DFT results

r2SCAN run on cesium rubidium cadmium fluoride (Cs3RbCd2F9) [P-3m1] finished: mean Bader basin volume (Cs) = 35.2 Å³, mean Bader basin volume (Rb) = 22.5 Å³, mean Bader basin volume (Cd) = 13.3 Å³, mean Bader basin volume (F) = 16.1 Å³
r2SCAN run on Sc3Sb2O2 [C2/m] finished: volume = 19.5 Å³/atom
r2SCAN+rVV10 run on RbPTeSe3 [C2/m] finished: interband ε2 (3 eV) = 8.8, interband ε2 (5 eV) = 4.1
r2SCAN+rVV10 run on aluminum tin telluride (Al4SnTe7) [Pmn2_1] finished: hole mass (along c) = 1.1 m_e, hole mass (along a) = 1.1 m_e, hole mass (along b) = 13 m_e
HSE06 run on CrCl2F4 [C2/m] finished: calculated band gap = 0.00 eV
r2SCAN run on W2FeB2 [Immm] finished: unscreened plasma energy of free electrons = 3.42 eV, sunlight absorbed by an opaque piece = 41 %, daylight through a 10 nm film = 18 %, mean interband ε2 from 800 to 2500 nm = 45
r2SCAN+rVV10 run on La3NSe3 [C2/m] finished: energy of formation = -2.18 eV/atom
r2SCAN+U+rVV10 run on HgVSbCl6 [P312] finished: electron mass (in the ab plane) = 4.1 m_e